When Ga-substituted Pbca Hf0.25Zr0.75O2 (antipolar orthorhombic), Ga/(all cations) = 6.25%, compensating O vacancy site fraction = 1.56% (stress-free, one quasi-random Zr23Hf7Ga2O63 cell) is calculated with DFT (r2SCAN) (remark: not checked against measurements), the relative energy with respect to the ferroelectric Pca2_1 phase is 5.4 meV per formula unit. We ran TASK on a Ga vacancy with added 3 H near the interface of Al2O3 on As-terminated In0.5Ga0.5As(001) (5.4 Å into the In0.5Ga0.5As from interface 1, the upper As-terminated (001) face of In0.5Ga0.5As against Al2O3) (remark: one site in one model; one charge is only metastable; the same calculation in HSE06 missed its lab check) and found that its thermodynamic charge transition level ε(+2/+1) referenced to the In0.5Ga0.5As valence band maximum is -0.19 eV, its thermodynamic charge transition level ε(+2/0) referenced to the In0.5Ga0.5As valence band maximum is -0.44 eV and its thermodynamic charge transition level ε(+1/0) referenced to the In0.5Ga0.5As valence band maximum is -0.69 eV. When Pt(s) formation from PtF6(g) and 3 CH3CH(CH3)OH(g) with 3 CH3C(CH3)O(g) and 6 HF(g) as by-products is calculated with r2SCAN+rVV10//rev-vdW-DF2 (remark: this method missed its lab check, putting depositions too far uphill), the E_elec(products) − E_elec(reactants) is -6.21 eV, the reaction free energy ΔG(T = 200 °C, pi = 1 bar for each gas) is -10.16 eV, the reaction free energy ΔG(T = 300 °C, pi = 1 bar for each gas) is -10.91 eV and the reaction free energy ΔG(T = 400 °C, pi = 1 bar for each gas) is -11.66 eV. We ran DFT-PBEsol on the band of the Ge-Si stretch of SiH bonded to two Cl and Ge (one mode per cell) at the reacting site after the step SiH2Cl2(g) → SiHCl2* + H* (at two bonded surface atoms (bare Ge and bare Ge)) on Si(110) covered with hydrogen except at the reacting site (1.3 nm² cell) (remark: not checked against measurements; the product may have lower forms) and found that its surface-normal component of the infrared intensity per cell is 0.1 km/mol. We ran r2SCAN on HSE06 geometries on a C–vacancy defect pair (C_{N}–V_{B}) in h-BN (space group P63/mmc, No. 194) (at the measured lattice, charge -1, spin 1/2, about C1 symmetry, nucleus: B with 2 N at 1.44 to 1.55 Å and 1 C at 1.69 Å, 1.69 Å from the atom with the most spin) (remark: a lower, rearranged state exists) and found that its CQ(¹¹B) is 3.40 MHz and its Voronoi spin population of the atom is 0.039 electrons. When the Al primary knock-on atom (PKA) in AlN (space group P63mc, No. 186) (wurtzite structure, bonded to 4 N, 192-atom cell at 0 K, kicked about 3° off [0001], 3° from pointing at a bonded neighbour, on a line that passes 0.1 Å from the N atom 1.9 Å ahead, one trajectory after a recoil of 106 eV) is calculated with r2SCAN molecular dynamics, the distance of the primary knock-on atom (PKA) from its initial position at 35.84 fs is 2.24 angstrom, the distance of the primary knock-on atom (PKA) from its initial position at 53.49 fs is 2.40 angstrom, the distance of the primary knock-on atom (PKA) from its initial position at 81.05 fs is 2.62 angstrom, the distance of the primary knock-on atom (PKA) from its initial position at 120.6 fs is 3.40 angstrom, the distance of the primary knock-on atom (PKA) from its initial position at 181.21 fs is 4.09 angstrom and the distance of the primary knock-on atom (PKA) from its initial position at 270.32 fs is 3.41 angstrom. We ran harmonic transition-state theory on optB88-vdW//rev-vdW-DF2 on SiH2I2* → SiHI2* + H* on Cl-precovered, Si-terminated NiSi2(111) (8.7 Cl/nm²) (1.15 nm² cell) (remark: the same calculation in rev-vdW-DF2 missed its lab check on clean surfaces' barriers; the surface itself rearranges; an adsorbed state may be short-lived; the layer rearranges into a higher form than its reference, and a lower one may exist) and found that its 300 °C reverse rate constant per site at unit coverages, log10(k/s⁻¹) is 3.9. When site-exchange disorder in YAl3 (space group P63/mmc, No. 194) (long-range order parameter 0.00, where 1 is ordered and 0 random) is calculated with r2SCAN on PBEsol geometries (remark: the lattice partly rebuilt itself on relaxing; a cell changed shape, which a film might not allow), the Fermi-level DOS per atom is 0.47 states/(eV atom) and the energy per atom relative to the perfect crystal is 0.221 eV per atom. When SiMe3(NHSiMe3) adsorbed on fluorinated bixbyite Y2O3(111), with 3.1 bridging F per nm² (coverage 0.52 per nm², intact) is calculated with rev-vdW-DF2//r2SCAN+rVV10 (remark: not checked against measurements), the electronic adsorption energy ΔE_ads, exothermic negative is -0.92 eV. We ran HSE06 on r2SCAN geometries on Nb-doped MgZnO2 (Pmc2₁), 12.5% Nb_Zn, 2.6×10²¹ cm⁻³ (ordered alloy, periodic array of neutral dopants, at the undoped r2SCAN lattice, site symmetry m, no spin-orbit coupling) (remark: not checked against measurements; the host is distorted throughout the cell; another form is close in energy, and other methods may prefer it) and found that its M_tot per dopant is 1 Bohr magnetons, its Nb local moment is 0.79 Bohr magnetons and its magnetic moment μNN on the neighbors of Nb is 0.02 Bohr magnetons. When the thermal ALD sequence of Ni(CH2CHCH2)2 followed by Al(CH3CH(CH2)CH3)3 for Ni2Al3 growth on (10-11)-oriented, Al-terminated Ni2Al3 (doses: 10 Pa for 2 s then 100 Pa for 10 s, with 5 s purges) is calculated with a mean-field microkinetic model on rev-vdW-DF2 (worse than guessing on published processes) (remark: this model missed its lab check; growth from the precursor alone may be false; the precursor already loosens a ligand as it lands; the model has no sink for the precursor's carbon, so any that stays limits growth; no growth of Ni2Al3, with solid C favoured; that may be false, as this functional puts deposition too far uphill; the co-reactant alone keeps depositing its own metal), the net growth per cycle (GPC) of Al at 200 °C is 0.00 atoms/nm², the net growth per cycle (GPC) of Ni at 200 °C is 0.00 atoms/nm², the net growth per cycle (GPC) of Al at 300 °C is 0.00 atoms/nm², the net growth per cycle (GPC) of Ni at 300 °C is 0.00 atoms/nm², the net growth per cycle (GPC) of Al at 400 °C is 0.011 atoms/nm² and the net growth per cycle (GPC) of Ni at 400 °C is 0.00 atoms/nm². We ran DD-PBE0 on HSE06 geometries on Al on Si's site next to Al on Si's site in 4H-SiC (space group P63mc) (4H polytype, charge -1, spin 1/2, on the hexagonal site of Si and the hexagonal site of Si, about Cs symmetry, nucleus: Si with 4 C at 1.87 to 1.90 Å, 4.77 Å from the atom with the most spin, mean of 2 alike) and found that its Voronoi spin population of the atom is 0.009 electrons. We ran hybrid DFT (HSE06) on a Na-on-Zn substitution (Na_{Zn}) in Zn3MgSe4 (space group P-43m, No. 215) (an ordered alloy) (remark: a lower state may be missing; a further charge may be stable; not checked against measurements) and found that its lowest value of q among the stable charge states is -1 e. When the P primary knock-on atom (PKA) in InP (space group F-43m, No. 216) (bonded to 4 In, 144-atom cell at 0 K, kicked about 3° off [110], 33° from pointing at a bonded neighbour, on a line that passes 0.2 Å from the P atom 4.2 Å ahead, one trajectory after a recoil of 17.2 eV) is calculated with r2SCAN molecular dynamics, the distance of the primary knock-on atom (PKA) from its initial position at 38.76 fs is 2.82 angstrom, the distance of the primary knock-on atom (PKA) from its initial position at 57.2 fs is 3.86 angstrom, the distance of the primary knock-on atom (PKA) from its initial position at 86.97 fs is 5.23 angstrom, the distance of the primary knock-on atom (PKA) from its initial position at 131.93 fs is 6.08 angstrom, the distance of the primary knock-on atom (PKA) from its initial position at 194.4 fs is 6.72 angstrom and the distance of the primary knock-on atom (PKA) from its initial position at 293.54 fs is 6.70 angstrom. We ran LAK on r2SCAN geometries on a Zn atom (bonded to 4 O; 2.27 Å from the defect) at interstitial H (charge -1; as a hydroxyl; nearest metals Zn at 2.3 Å, Zn at 2.4 Å, In at 2.8 Å, Zn at 3.0 Å and In at 3.0 Å) in amorphous In-Zn oxide (In:Zn = 1:2) (remark: such values missed their lab check; a learned potential made the glass; it may ionize in a larger cell; metals trap two of the electrons, and in HSE06 such forms are almost never as stable as charge +1) and found that its ⁶⁷Zn NQCC (C_Q) is 12.9 MHz. We ran DFT (r2SCAN) on an O atom (neighbours Ga at 1.89 Å (which has 4 O), Ga at 1.95 Å (5 O), Ga at 1.98 Å (5 O); 3.2 Å from the defect) at an O vacancy holding one H (charge 0; as H on metal; the missing O was bonded to 2 Ga and 1 Zn; nearest metals Zn at 1.7 Å, Ga at 1.8 Å, Ga at 2.2 Å, Zn at 3.8 Å and Zn at 3.8 Å) in gallium zinc oxide (amorphous, 2 Ga per 1 Zn) (remark: not checked against measurements; a learned potential made the glass; the structure isn't a minimum in HSE06; it may ionize in a larger cell; this form is never the stable one in HSE06) and found that its A_iso(¹⁷O) is -74.3 MHz, its principal ¹⁷O HFCC (smallest in magnitude) is -63.6 MHz, its intermediate-magnitude principal component of the oxygen-17 hyperfine interaction is -63.8 MHz and its principal ¹⁷O HFCC (largest in magnitude) is -95.4 MHz. When amorphous-phase Ti36Al24N40 (melt-quenched) is calculated with LDA on PBEsol geometries (remark: a learned potential made the glass), the g(EF) is 0.44 states/(eV atom). We ran PBEsol ΔSCF on r2SCAN+rVV10 geometries on a surface Pd atom (bonded to 9 Pd, and to N of the adsorbate; 0.1 Å above the adsorbate-free surface's top heavy atom; one of 4 alike) beside the adsorbed product of the step N2H4 → NH2* + NH2* (N2H4 dissociates at its N-N bond) on bare (111)-oriented palladium surface (coverage 0.95 per nm²) (remark: the product may have lower forms) and found that its Pd 3d5/2 core-level binding energy relative to EF (calibrated against one experimental peak) is 335.51 eV and its EB(Pd 3d5/2) − EB(substrate Pd 3d5/2) is 0.42 eV. We ran HSE06 + one-dimensional multiphonon theory on an Au-on-Ga substitution (Au_{Ga}) in β-Ga2O3 (space group C2/m, No. 12) (on the Ga site with 6 O neighbours at a mean 2.00 Å, net spin 1 μB at charge +1 and 0 μB at charge 0) (remark: other routes probably dominate; depends on where the coupling is taken; such values missed their lab check badly, and real capture can be far faster) and found that its direct multiphonon electron capture cross-section at 300 K, charge state +1 is 6.8e-17 cm², its direct multiphonon electron capture cross-section at 150 K, charge state +1 is 4.8e-17 cm², its direct multiphonon electron capture cross-section at 450 K, charge state +1 is 1.2e-16 cm², its direct multiphonon rate coefficient for electron capture at T = 300 K into the defect with initial charge q = +1 is 1.5e-09 cm³/s and its activation energy of the electron capture cross-section near 300 K, charge state +1 is 0.03 eV. We ran DFT-PBEsol on anatase TiO2 with 4 Mg for Ti and 8 Sb for Ti in 12 formula units (lowest arrangement found, stress-free) (remark: the same calculation in r2SCAN+rVV10 missed its lab check; these methods wrongly put other TiO2 phases below rutile) and found that its total energy referenced to the rutile polymorph is 318.8 meV per formula unit. When InAs (space group F-43m, No. 216) (in uniaxial strain normal to (111), lateral lattice held) is calculated with RPBE (remark: not checked against measurements), the uniaxial-strain ideal strength σ_ideal at the first Cauchy stress maximum is 7.17 GPa and the critical engineering strain εc at peak tensile stress is 14 %. When NH3 adsorbed on Ru(0001) with an O precoverage of 13.8 nm⁻² (1.02 nm² cell) is calculated with rev-vdW-DF2, the net charge of the adsorbed species by Bader analysis is 0.26 e, the change in work function due to adsorption is -1.07 eV and the highest harmonic vibrational frequency of the adsorbate is 3435 cm^-1. We ran DD-PBE0 on HSE06 geometries on Zn on Al's site next to interstitial H in alpha-Al2O3 (space group R-3c) (charge +2, spin 1, about C1 symmetry, nucleus: Al with 6 O at 1.82 to 2.00 Å, 3.25 Å from the atom with the most spin) (remark: the isotropic part lacks core polarization) and found that its isotropic ²⁷Al HFCC is -13.2 MHz and its ²⁷Al anisotropic hyperfine constant b (A∥ = a + 2b) is 0.63 MHz. When the etch step (*CH2)2(*O)SiF + H(g) → (*CH2)2SiF• + *OH (H• breaking the Si-O back bond, from the O side; CH2 in place of two of the site's O neighbours) on (101) surface of α-cristobalite SiO2 with a single-silanol density of 4.9 nm⁻² (1.63 nm² cell) is calculated with r2SCAN+rVV10, the highest occupied orbital energy of the initial slab on the absolute vacuum scale is -7.67 eV, the vacuum-aligned LUMO level of the starting slab is -1.38 eV and the out-of-plane dipole change per cell at the transition state (relative to the surface before reaction, positive outwards) is -0.04 e Å.